Computed values

Calculations on an interstitial H atom adjacent to an Y substitutional on Zr (H_i–Y_Zr) in ordered Hf0.5Zr0.5O2 (Pc, no. 7) (polar orthorhombic phase, Hf and Zr in alternate (001) planes, charge -1, spin 1/2, about C1 symmetry, nucleus: Y with 7 O at 2.15 to 2.36 Å and 1 H at 2.69 Å, part of the defect, 5.09 Å from the atom with the most spin) with r²SCAN on HSE06 geometries (remark: this charge is never the stable one) yield a spin density integrated over the atom's Voronoi cell of 0.003 electrons.

With PBEsol on HSE06 geometries, we obtain for La on Hf's site next to S on O's site in monoclinic HfO2 (P21/c) (charge 0, spin 1/2, on the O site with 3 Hf at a mean 2.08 Å, about C1 symmetry, nucleus: Hf with 6 O at 2.05 to 2.20 Å and 1 S at 2.49 Å, 2.49 Å from the atom with the most spin) (remark: this charge is never the stable one) a spin density integrated over the atom's Voronoi cell of 0.005 electrons.

With r²SCAN on HSE06 geometries, we obtain for an interstitial F atom adjacent to a Cl substitutional on C (F_i–Cl_C) in 4H-silicon carbide (P63mc, no. 186) (4H polytype, charge +1, spin 1/2, on the hexagonal site of C, about C1 symmetry, nucleus: Si with 4 C at 1.88 to 1.90 Å and 1 Si at 2.63 Å, 2.63 Å from the atom with the most spin) a spin density integrated over the atom's Voronoi cell of 0.052 electrons.

With hybrid DFT (HSE06), we obtain for Os on Zr's site in monoclinic ZrO2 (P21/c) (charge -1, spin 1/2, about C1 symmetry, nucleus: Zr with 7 O at 2.04 to 2.29 Å, 3.34 Å from the atom with the most spin) a spin density integrated over the atom's Voronoi cell of 0.001 electrons, a site-projected net spin of s character (PAW sphere) of 0.002 electrons and a d contribution to the site's PAW-sphere spin magnetisation of 0.001 electrons.